Simulation summary

## AgCoRuScSr in I4/mmm
r²SCAN results
E_form: -0.04 eV per atom

## FeMo₂O₄ in I4₁/amd
r²SCAN+U results
density: 6.07 g/cm3
E_compound − E_competing phases: -12 meV atom⁻¹